{"formula": "GaCl3(ads) on clean Ru(0001)", "case": "intact molecule, surface coverage 0.99 nm^-2", "xc": "r2SCAN+rVV10", "remark": "at best metastable, as a reacted form is lower in r2SCAN+rVV10", "shortest bond from adsorbate Cl to surface Ru [Å]": 2.62, "shortest bond from adsorbate Ga to surface Ru [Å]": 2.54, "largest change in Ga-Cl bond length on adsorption [Å]": 0.154}
{"formula": "BCl3/RuAl(110) adsorption system with a bare substrate", "case": "intact molecule, surface coverage 1.00 nm^-2", "xc": "r2SCAN+rVV10", "remark": "at best metastable, as a reacted form is lower in r2SCAN+rVV10", "shortest bond from adsorbate Cl to surface Ru [Å]": 2.55, "largest change in B-Cl bond length on adsorption [Å]": 0.013}